Computed values

formula  symmetry  case  experiment  functional  remark  ionization potential [eV]
(110) NiTaO4 surface  I4_1md  11.6 Å film  -  PBEsol  -  7.08
Pb5S4Te  Immm  (001) surface, 10.6 Å film  -  HSE06  -  4.46
(11-20) LaCoPoO6 surface  P312  5.2 Å film  -  HISS  -  7.31
(100) CdZnO2 surface  Pna2_1  8.8 Å film  -  vdW-DF-cx  -  5.49
LiAuH2  R-3m  (11-20) surface, 7.8 Å film  -  mTASK  -  4.80
Tl2SeI4  I4/mmm  (101) surface, 17.6 Å film  -  r2SCAN  -  5.49
Sn2S3Te  -  sheet  -  PBEsol  -  5.91
SrCuInSe3  P21/m  (010) surface, 8.1 Å film  -  PBEsol+D3(BJ)  -  5.09
CuBiSeTe  -  neutral selenium on the tellurium site (SeTe) in a sheet, 32-atom cell  -  LDA  -  5.19
MgLaNO  Pca21  (100) surface, 5.7 Å film  -  HISS  -  4.15
LiH2N  C2/c  sheet, 1 layer  -  LDA  -  4.53
(110) Ba2AuP surface  Fm-3m  11.0 Å film  -  PBEsol  -  2.89
Ga3AlPSb3  -  (11-20) thin film, about 8 Å thick (on the ordered crystal's own axes)  -  HISS  doubtful: this k-mesh is coarse for a metal  5.40
(010) SrW2O6 surface  C2/m  17.6 Å film  -  HSE06  -  6.74
(100) InGa3Al2As6 surface  C2  12.1 Å film  -  HSE06  -  5.51
(001) LaAuS2 surface  Pmma  17.3 Å film  -  r2SCAN  -  4.57
(110) Hg2As3Br surface  C2/c  12.1 Å film  -  LDA  -  5.81
RbLaSe2  R-3m  (11-20) surface, 13.2 Å film  -  r2SCAN  -  4.45
VSe2  -  sheet  -  HLE16  -  7.24
MgZnO2  Pmma  (100) surface, 6.4 Å film  -  HSE12  -  6.32
(110) SnGe2Se2Te surface  Cmc2_1  17.1 Å film  -  TPSS  -  4.47
FrZnBi  P-6m2  (11-20) surface, 11.7 Å film  -  r2SCAN+SOC  -  3.16
(001) GaP surface  P4_2/mnm  5.8 Å film  GaP (F-43m): ionisation energy = 5.83 eV (photothreshold)  PBEsol+D3  -  5.29
ScInZnSe3  P21/m  (010) surface, 5.8 Å film  -  HSEsol  -  5.02